Calculated properties

a-InGaZnO4 model prepared by cooling at 270 K/ps, Zn atom (neighbours O at 1.96, 2.00 and 2.06 Å; H at 1.59 Å; nearest metal In at 3.05 Å; 1.59 Å from the defect) at an O vacancy holding two H (charge 0; as two H on metals; the missing O was bonded to 2 In and 2 Zn; nearest metals Zn at 1.8 Å, Zn at 2.0 Å, In at 2.2 Å, Ga at 3.4 Å and Ga at 3.5 Å) / LAK on r²SCAN geometries (remark: such values missed their lab check; a learned potential made the glass; includes a lasting rearrangement of the glass) / zinc-67 quadrupolar coupling C_Q -23.5 MHz / asymmetry ηQ of the quadrupole coupling tensor 0.82
low-cristobalite SiO2(101) carrying 4.9 single silanol (≡Si–OH) sites per nm², etch step (*O)2Si(OH)2 + H2O(g) + NH3(g) → (*O)Si(OH)3 + *OH + NH3(g) (H2O breaking the Si-O back bond, with NH3 as the proton's relay; once the site has reacted with 1 H2O), 1.63 nm² cell / r²SCAN+rVV10 / shift in the out-of-plane dipole per cell relative to the pre-step surface (positive toward vacuum, after reaction and loss of any volatile product) 0.47 e Å